First-principles data

RPBE gives titanium substituting for aluminum at the Σ3 (112)[1-10] symmetric tilt grain boundary in L1_2 Al3Sc (area per solute atom of 1.64 nm²) (remark: not checked against measurements) a segregation energy from a substitutional site in bulk Al3Sc (negative if bound) (most stable site) of -1.10 eV. DFT-r2SCAN gives Sc_Al substitutional defect at the coincidence-site interface of Al3Sc(111) and TiN(111), the latter Ti-terminated (antisite substitution for Al at a distance of 1.1 Å from the interface plane, one antisite per 0.87 nm², 1:4 surface-cell coincidence, 0° rotation, strain on TiN -3.4% and -3.4%) (remark: not checked against measurements; an idealized interface, with no sites tried inside the TiN) a segregation energy from a substitutional site in bulk Al3Sc (negative if bound) of 0.24 eV. rev-vdW-DF2 predicts that Cu substituting for Sc at the coincidence interface of Al3Sc(111) with two sheets of graphene (one solute atom per 0.87 nm², matched at 3:16 surface cells, rotated by 30°, graphene strained by 1.8% and 1.8%) (remark: not checked against measurements; an idealized interface, with no sites tried inside the graphene) has a segregation energy from a substitutional site in bulk Al3Sc (negative if bound) (most stable site) of -0.50 eV. RPBE gives Cl replacing Sc at the coincidence interface of Al3Sc(111) with O-terminated α-quartz SiO2(0001) (A = 0.87 nm² per solute, coincidence lattice of 3:4 surface meshes, azimuthal rotation 30°, SiO2 strained by 1.7% and 1.7%) (remark: not checked against measurements; an idealized interface, with no sites tried inside the SiO2; the partner has distorted; a lower structure may exist; the solute relaxes over 1 Å off that site) a segregation energy from a substitutional site in bulk Al3Sc (negative if bound) (most stable site) of -3.44 eV. DFT-r2SCAN gives Sc-site Si at the commensurate Al3Sc(111)/TaN(0001) heterointerface, with TaN in the WC structure type and N-terminated (A = 0.87 nm² per solute, coincidence lattice of 1:4 surface meshes, azimuthal rotation 0°, TaN strained by -1.6% and -1.6%) (remark: not checked against measurements; an idealized interface, with no sites tried inside the TaN) a segregation energy from a substitutional site in bulk Al3Sc (negative if bound) (most stable site) of -0.73 eV. DFT-r2SCAN predicts that the P_Al substitutional defect at the Al3Sc(111)/Ru(0001) coincidence-lattice interface (occupying the Al lattice site 1.4 Å from the boundary plane, 0.87 nm² of interface per impurity atom, 3:13 surface cell coincidence, in-plane misorientation 16.1°, Ru slab strained by 2.7% and 2.7%) (remark: not checked against measurements; an idealized interface, with no sites tried inside the Ru) has a segregation energy from a substitutional site in bulk Al3Sc (negative if bound) of -0.55 eV.